{"compound": "Sr₃CaZn₂", "space_group": "P4/mmm, #123", "method": "DFT-HSE06", "minimum optical phonon frequency ω_min at the Γ point (imaginary modes negative) [cm^-1]": 46.57}
{"compound": "LaFBr₂", "space_group": "P6₃/mmc, #194", "system": "+0.75% axial strain in the [11-20] direction", "method": "PET-MAD-S 1.6+D3(BJ) (machine-learned potential)", "minimum optical phonon frequency ω_min at the Γ point (imaginary modes negative) [cm^-1]": 19.41}
{"compound": "TiNi5P", "space_group": "P4/mmm", "method": "DFT-HSE06", "minimum optical phonon frequency ω_min at the Γ point (imaginary modes negative) [cm^-1]": 153.8}
{"compound": "BeHgZn₂S₄", "space_group": "R3m, #160", "system": "+0.75% axial strain in the [1-100] direction", "method": "DFT-PBEsol", "minimum optical phonon frequency ω_min at the Γ point (imaginary modes negative) [cm^-1]": 29.05}